Simulation summary

[optPBE-vdW] BaSr3Ni4Si4 (I4mm), +0.75% biaxial strain in the (100) plane: density of states within about 0.4 eV of the Fermi level = 0.710 states/eV per atom, energy relative to the unstrained cell = 0.462 meV/atom, mean in-plane stress, positive in tension = 0.435 GPa
[WC] YCo2SiAs (Fmm2): density of states within about 0.4 eV of the Fermi level = 0.632 states/eV per atom, spin polarisation near the Fermi level = 13.14 %, largest spin moment on one atom = 0.564 μB
[optB86b-vdW] Ta2Se (P4/nmm): density of states within about 0.4 eV of the Fermi level = 0.572 states/eV per atom
[optB86b-vdW] FeMn4 (I4/m): density of states within about 0.4 eV of the Fermi level = 1.272 states/eV per atom, largest spin moment on one atom = 1.313 μB
[r²SCAN+SOC] HfPd5 (P2/m): density of states within about 0.4 eV of the Fermi level = 0.474 states/eV per atom
[GGA-PBEsol] MnTe5 (P2/m): density of states within about 0.4 eV of the Fermi level = 0.445 states/eV per atom, largest spin moment on one atom = 3.789 μB
[MS-B86bl] YNi2GeAs (Fmm2): density of states within about 0.4 eV of the Fermi level = 0.494 states/eV per atom
[mBEEF] ZrTi2N3 (P4/nmm): density of states within about 0.4 eV of the Fermi level = 0.382 states/eV per atom
[vdW-DF2] Nb5Ge (P2/m): density of states within about 0.4 eV of the Fermi level = 0.938 states/eV per atom
[HSE06+D3(BJ)] Pt4S3Se5 (P3m1), +3% (0001) biaxial strain, out-of-plane dimension fixed (remark: doubtful: it relaxed to a cell whose proportions differ from the given one's by over 8%): density of states within about 0.4 eV of the Fermi level = 0.163 states/eV per atom, energy relative to the unstrained cell = 30.00 meV/atom, mean in-plane stress, positive in tension = 8.259 GPa
[r²SCAN] PdCuP2 (P-3m1): density of states within about 0.4 eV of the Fermi level = 0.407 states/eV per atom, highest zone-centre vibration of the computed cell = 311.7 cm⁻¹
[GGA-PBEsol] CrFeCoGaC (Pmmm): density of states within about 0.4 eV of the Fermi level = 0.910 states/eV per atom, spin polarisation near the Fermi level = -11.07 %, highest zone-centre vibration of the computed cell = 796.5 cm⁻¹, largest spin moment on one atom = 1.084 μB, energy of mixing from CrCo2GaC and CrFe2GaC in the P4/mmm structure = 5.981 meV/atom
[vdW-DF-cx] Sc8Zr2MgZn (I4/mmm): density of states within about 0.4 eV of the Fermi level = 1.408 states/eV per atom
[r²SCAN+SOC] ZrPt6Si4 (P-6m2): density of states within about 0.4 eV of the Fermi level = 0.315 states/eV per atom
[HSE06] Ca2ScAg3 (P4/mmm): density of states within about 0.4 eV of the Fermi level = 0.596 states/eV per atom
[GGA-PBEsol] ZrPtGa2 (Cmcm): density of states within about 0.4 eV of the Fermi level = 0.415 states/eV per atom, shear modulus (Hill average) = 65.13 GPa, Young's modulus (Hill average) = 171.8 GPa, Poisson's ratio (Hill average) = 0.319, longitudinal speed of sound in a polycrystal = 4.779 km/s, transverse speed of sound in a polycrystal = 2.466 km/s